First-principles data

formula, symmetry, case, theory, result
β-LiAl, Fd-3m, +2% uniaxial strain along [110], DFT-r2SCAN, "average DOS within approximately ±0.2 eV of the Fermi level 0.130 states/eV per atom; strain-induced change in total energy 1.628 meV per atom; σ (uniaxial, tension positive) 1.696 GPa"
TiSiCN, P4/mmm, -, DFT (LDA), average DOS within approximately ±0.2 eV of the Fermi level 0.327 states/eV per atom; mean magnitude of the group velocity on the Fermi surface 6.772 10⁵ m/s
MoSiC2, R3m, -, LAK, average DOS within approximately ±0.2 eV of the Fermi level 0.340 states/eV per atom; mean magnitude of the group velocity on the Fermi surface 3.203 10⁵ m/s
Ag2BC2, I4/mmm, on the lattice of Sc2BC2, DFT (LDA), average DOS within approximately ±0.2 eV of the Fermi level 0.609 states/eV per atom
AlB2-type ZrB2, P6/mmm, -, DFT-PBEsol, average DOS within approximately ±0.2 eV of the Fermi level 0.104 states/eV per atom; directionally averaged bare plasma frequency 4.448 eV; Drude ħω_p (ab-plane component) 4.524 eV; unscreened plasma frequency along c 4.293 eV; (ρλ)_avg over directions 22.83 10⁻¹⁶ Ω m²; in-plane ρλ product 22.03 10⁻¹⁶ Ω m²
rock salt NbC, Fm-3m, "+2.4% uniaxial strain along [110], other dimensions held", DFT-PBE, average DOS within approximately ±0.2 eV of the Fermi level 0.376 states/eV per atom; mean magnitude of the group velocity on the Fermi surface 7.845 10⁵ m/s; directionally averaged bare plasma frequency 7.407 eV; (ρλ)_avg over directions 7.191 10⁻¹⁶ Ω m²
B2 YRh, Pm-3m, -, DFT (LDA), average DOS within approximately ±0.2 eV of the Fermi level 0.525 states/eV per atom; mean magnitude of the group velocity on the Fermi surface 4.840 10⁵ m/s
MAX-phase Ta2GaC, -, -, DFT-r2SCAN, average DOS within approximately ±0.2 eV of the Fermi level 0.359 states/eV per atom
fluorite-type LaH2, Fm-3m, +0.5% biaxial strain in the (001) plane, DFT-PBE, "average DOS within approximately ±0.2 eV of the Fermi level 0.328 states/eV per atom; mean magnitude of the group velocity on the Fermi surface 4.951 10⁵ m/s; strain-induced change in total energy 0.173 meV per atom; average in-plane normal stress (+ tensile, − compressive) 0.446 GPa"
WNbC, R3m, on the lattice of WMoC, DFT-r2SCAN, average DOS within approximately ±0.2 eV of the Fermi level 0.544 states/eV per atom; mean magnitude of the group velocity on the Fermi surface 5.570 10⁵ m/s
TiTaN2, P-6m2, on the lattice of HfTaN2, DFT-PBEsol, average DOS within approximately ±0.2 eV of the Fermi level 0.486 states/eV per atom; mean magnitude of the group velocity on the Fermi surface 3.520 10⁵ m/s; directionally averaged bare plasma frequency 4.039 eV; Drude ħω_p (ab-plane component) 3.218 eV; unscreened plasma frequency along c 5.312 eV; (ρλ)_avg over directions 12.15 10⁻¹⁶ Ω m²
CuAl6, R-3, on the lattice of AgAl6, DFT-PBE, average DOS within approximately ±0.2 eV of the Fermi level 0.377 states/eV per atom
Ta3Al5, P4/mmm, -, DFT-PBE, average DOS within approximately ±0.2 eV of the Fermi level 0.446 states/eV per atom
Al, Fm-3m, -, DFT-r2SCAN, average DOS within approximately ±0.2 eV of the Fermi level 0.358 states/eV per atom; mean magnitude of the group velocity on the Fermi surface 14.84 10⁵ m/s
AuPdIn, F-43m, -, PBE+SOC, average DOS within approximately ±0.2 eV of the Fermi level 0.442 states/eV per atom; mean magnitude of the group velocity on the Fermi surface 9.413 10⁵ m/s
Pt2Si, I4/mmm, +0.75% uniaxial strain along [100], vdW-DF-C09, "average DOS within approximately ±0.2 eV of the Fermi level 0.248 states/eV per atom; mean magnitude of the group velocity on the Fermi surface 10.70 10⁵ m/s; strain-induced change in total energy 0.408 meV per atom; σ (uniaxial, tension positive) 0.967 GPa"